(2×1) reconstruction of clean Si(001), band of the rock of SiH3 bonded to Si (2 modes per cell) at the reacting site after the step Si2H6(g) → Si2H5* + H* (at neighbouring atoms of two dimers in one row (bare Si and bare Ge)), A<sub>cell</sub> = 2.4 nm²
functional: rev-vdW-DF2
remark: the product may have lower forms
intensity-weighted average harmonic wavenumber: 475 1/cm

monoclinic HfO<sub>2</sub>, Sn-C pair (Sn<sub>Hf</sub>–C<sub>O</sub>), charge +4, at a 3-fold site of O, C1 symmetry, local vibrational mode: the 3rd highest of 3, mostly of atoms other than the defect's C
functional: r²SCAN
remark: its lab check passed, but had no case like this
harmonic wavenumber: 1087 1/cm

bare β-Si3N4(0001), band of the C-H stretch of CH3 bonded to C (mixed with the C-H stretch of CH2 bonded to C and N; the 2nd highest in wavenumber of 3 such; one mode per cell) at the reacting site after the step Hf(NEtMe)4 → Hf(NEtMe)3* + NEtMe*, 1.5 nm² cell
functional: r²SCAN+rVV10
remark: such values missed their lab check in r2SCAN+rVV10; the product may have lower forms
harmonic wavenumber: 3030 1/cm
0→1 transition wavenumber (Morse oscillator estimate): 2901 1/cm

NH<sub>2</sub>-terminated α-cristobalite SiO<sub>2</sub>(101) (4.9 NH<sub>2</sub>/nm²), band of the Si-N stretch of NH2 bonded to Hf and Si (mixed with the motion of the slab's own bonds; one mode per cell) at the reacting site after the step N-H* + Hf(NEtMe)4 → N-Hf(NEtMe)3* + HNEtMe, A<sub>cell</sub> = 1.6 nm²
functional: PBEsol
remark: such values missed their lab check in r2SCAN+rVV10; one of several forms of this termination; the product may have lower forms; less sure, as it couples to atoms that were held
harmonic wavenumber: 783 1/cm

H-covered 4H-SiC(0001) with bilayer steps, band of the Si-H stretch of SiH bonded to three C (one mode per cell) at the reacting site before the step H* + H* → H2(g) (at an atom of a step's edge and the lower terrace's nearest (C-H and Si-H); with very narrow terraces), 2.6 nm² cell
functional: rev-vdW-DF2
harmonic wavenumber: 2097 1/cm

α-Al<sub>2</sub>O<sub>3</sub> (R-3c, #167), Ca-C pair (Ca<sub>Al</sub>–C<sub>Al</sub>), charge -2, C1 symmetry, local vibrational mode: the 2nd highest of 2, mainly a stretch of O-C
functional: RPBE at r²SCAN's lattice
remark: its lab check passed, but had no case like this
harmonic wavenumber: 966 1/cm